Computed values

- Na2Ca2Ta3O10 (I4/mmm), r2SCAN structure: HSE06 hybrid DFT areal ballistic conductance for transport normal to the (001) plane 0.0006130 ×10¹⁵ S/m², areal ballistic conductance for transport normal to the (100) plane 0.188 ×10¹⁵ S/m², areal ballistic conductance for transport normal to the (110) plane 0.193 ×10¹⁵ S/m², areal ballistic conductance for transport normal to the (101) plane 0.186 ×10¹⁵ S/m², areal ballistic conductance for transport normal to the (111) plane 0.192 ×10¹⁵ S/m²
- Zr2Ga3 (No. 43), r²SCAN geometry, c < a < b setting: r2SCAN meta-GGA areal ballistic conductance for transport normal to the (111) plane 0.435 ×10¹⁵ S/m²
- ZnInGaO4 (R3m), Re on In's site: r2SCAN with HSE06 band edges (remark: a further charge may be stable) max. stable charge state q 4 e, lowest thermodynamically stable charge state 0.00 e
- NiSi2 (Fm-3m), randomly placed interstitial N atoms, 12.1 per 100 lattice sites: DFT (PBEsol) (remark: not fully relaxed) shortest N–N distance 2.60 Å, closest N···Ni contact 1.80 Å, closest N···Si contact 1.66 Å, shortest Ni–Ni distance 2.73 Å, closest Ni···Si contact 2.14 Å, shortest Si–Si distance 2.35 Å
- clean Si(100)-p(2×2) with buckled dimers, C atom (in C2H6Al; bonded to 3 H and Al; one of 2 alike) of reacted AlMe3 (split into C2H6Al (on Si) and CH3 (on Si)), coverage = 0.85/nm2: HSE06 ΔSCF on r2SCAN+rVV10 geometries (remark: not checked against measurements; other products may be lower) C 1s binding energy shift relative to C bonded to 3 H and Al in gas-phase trimethylaluminum -1.42 eV
- adsorption system of BF3 on hydroxylated HfO2(-111) (monoclinic phase), 2.3 terminal and 2.3 bridging OH nm^-2, molecular adsorption, coverage 0.76 nm⁻²: r2SCAN+rVV10 surface preparation energy (distortion to the adsorption geometry) 0.60 eV, deformation energy of the adsorbate 2.01 eV, adsorbate-surface interaction energy E_int at the adsorbed geometry -4.70 eV, E_c^nl contribution to E_ads -0.28 eV, ΔZPE of adsorption 0.04 eV, top harmonic vibrational wavenumber of the adsorbate 1261 1/cm
- gaseous c-C2H4O, name: ethylene oxide: ωB97M-V//ωB97X-D3(BJ) vertical ionization potential 10.62 eV, IP_ad 10.41 eV
- the gas-phase ion-pair formation e⁻ + Ir(C5Me5)(CO)2 → Ir(C5Me5)(CO)⁻ + CO⁺ + e⁻: ωB97M-V//ωB97X-D3(BJ) (remark: not checked against measurements) minimum energy thermochemically required for the reaction at 0 K 15.69 eV
- Pt(001)/P4mm-PbTiO3(001)/Pt(001) junction in short circuit, film: 17 cation layers, termination: PbO, biaxial strain: -1%, electrodes: Pt (fcc) strained to the film, model: abrupt single-domain: r2SCAN+rVV10 (remark: not checked against measurements) algebraically smaller principal strain of the electrode made commensurate with the film (compression negative) -2.4 %, upper principal value of the electrode's lattice-mismatch strain when fitted to the film (positive if stretched) -2.4 %
- baddeleyite (zirconium oxide), oxygen vacancy defect, charge -1, spin 1/2, on the O site with 4 Zr at a mean 2.21 Å, about C1 symmetry, nucleus: Zr with 6 O at 2.10 to 2.29 Å, with the most spin: DD-PBE0 on HSE06 geometries (remark: hardly checked against measurements for such a metal; the orbital term is left out, and may be large; the isotropic part lacks core polarization) ⁹¹Zr dipolar hyperfine term T (A∥ = a_iso + 2T) -8.45 MHz
- MoOF4 + SiH(CH3)3 → MoH(O)F3 + SiF(CH3)3 (gas-phase ligand exchange): ωB97M-V//ωB97X-D3(BJ) (remark: not checked against measurements; part of the path wasn't followed, so the barrier may be higher) activation enthalpy at 298 K relative to the separated reactants on the singlet surface 54.6 kJ/mol
- beta-Ga2O3 (C2/m), P on O's site, threefold (two tetrahedral Ga neighbors) O site, charge -1, P relaxed off the site, no free-carrier scattering, 1e20 defects/cm³, averaged over directions: HSE06 (partly with r2SCAN force constants) + T-matrix and Boltzmann transport (remark: the same calculation in r2SCAN missed its lab check on dopants that give free carriers; the defect's scattering is probably a little low) κ_lat(200 K) 19.0 W/m·K, κ_lat(400 K) 9.76 W/m·K, κ_lat(600 K) 6.73 W/m·K